compound, system, functional, remark, result
2H-Se2W, "Er atom occupying a W lattice site, μi = μi(pure element) for every species", rev-vdW-DF2 with HSE06 band edges, the guest's 4f shell is frozen; not checked against measurements, formation energy for EF in the middle of the band gap -0.37 eV; favoured charge state with the Fermi energy at the middle of the band gap -1 e
zinc-blende CSi, "La atom occupying a Si lattice site, μi = μi(pure element) for every species", HSE, a hybrid suits this metal reservoir poorly; not checked against measurements, "formation energy for EF in the middle of the band gap 6.43 eV; favoured charge state with the Fermi energy at the middle of the band gap 0.00 e; E_f(q = +1, EF = E_VBM) 5.73 eV; E_f(q = 0, EF = E_VBM) 6.43 eV; E_f(q = -1, EF = E_VBM) 7.75 eV"